First-principles data

Within r2SCAN+rVV10, AgTlI₂ (I4/mcm) is found to have a mass density of 7.14 g/cm³, an energy relative to competing phases of -2 meV per atom and a cohesive energy (E_coh) of 2.62 eV atom⁻¹.
Within r²SCAN, NbSeS (Cm) is found to have a mass density of 5.18 g/cm³, an energy relative to competing phases of 40 meV per atom, a cohesive energy (E_coh) of 5.04 eV atom⁻¹ and a DOS at the Fermi level of 0.37 per eV per atom.